With DFT-r2SCAN, we obtain for B1 CaO (biaxial ε$_{∥}$ = -2.4%, (110) plane) a harmonic average of the effective mass of holes over crystal directions of 0.884 m_0, an E$_{strain}$ of 13.05 meV per atom and a mean biaxial stress (tension positive) of -6.526 GPa.

With DFT (LDA), we obtain for IrZrLiSi (F-43m) a harmonic average of the effective mass of holes over crystal directions of 0.653 m_0, a Voigt–Reuss–Hill shear modulus of 86.02 GPa, a Young's modulus E in the Hill approximation of 224.2 GPa, a second-order elastic constant C$_{11}$ of 264.1 GPa and a second-order elastic constant C$_{12}$ of 152.2 GPa.

With DFT-r2SCAN, we obtain for SnPb2STe2 (P-3m1) a harmonic average of the effective mass of holes over crystal directions of 0.106 m_0.

With LAK, we obtain for ScMgNO (Pbcm) (external pressure of 3 GPa) (remark: doubtful) a harmonic average of the effective mass of holes over crystal directions of 0.528 m_0.